Calculated properties

[PBE+D3(BJ)] ordered AlSe0.5S0.5, two-dimensional structure, 2L, parallel, top-layer Se over bottom-layer S: binding energy per unit area between the two layers = 0.189 J/m2
[LDA] BiSbSe2Te, two-dimensional structure, 2L, θ = 180°, Se atop Se: binding energy per unit area between the two layers = 0.108 J/m2
[PET-MAD-S 1.6+D3(BJ) (machine-learned potential)] zirconium disulfide, two-dimensional structure, bilayer, 180° twist, S on top of Zr: binding energy per unit area between the two layers = 0.323 J/m2
[PET-MAD-S 1.6+D3(BJ) (machine-learned potential)] indium monoselenide, two-dimensional structure, bilayer, 180° twist, Se on top of In: binding energy per unit area between the two layers = 0.293 J/m2
[PBE+D3(BJ)] InGaSTe, two-dimensional structure, bilayer, 180° twist, S on top of Te: binding energy per unit area between the two layers = 0.186 J/m2
[PBE+D3(BJ)] SnZnTe2, two-dimensional structure, double layer, 180° relative rotation, Te facing a hollow of the other layer: binding energy per unit area between the two layers = 0.356 J/m2
[PBE+D3(BJ)] tungsten disulfide, two-dimensional structure, 2L, θ = 180°, S atop S: binding energy per unit area between the two layers = 0.364 J/m2
[PBE+D3] Zn2PI, two-dimensional structure, 2L, parallel, top-layer I over bottom-layer P: binding energy per unit area between the two layers = 0.213 J/m2